Calculated properties

Calculations on (10-10) cleavage of GaP (gallium(III) phosphide) (space group P63mc) (wurtzite structure, cut between atomic planes 2.22 Å apart, with Ga and P outermost on both sides) with DFT-r2SCAN (remark: on a k-mesh that may miss the band edges) yield a theoretical Eg with the two halves rigidly pulled apart by 0.15 Å of 1.66 eV, a theoretical Eg with the two halves rigidly pulled apart by 0.3 Å of 1.57 eV, a theoretical Eg with the two halves rigidly pulled apart by 0.45 Å of 1.45 eV, a theoretical Eg with the two halves rigidly pulled apart by 0.55 Å of 1.35 eV, a theoretical Eg with the two halves rigidly pulled apart by 0.6 Å of 1.30 eV and a theoretical Eg with the two halves rigidly pulled apart by 0.8 Å of 1.10 eV.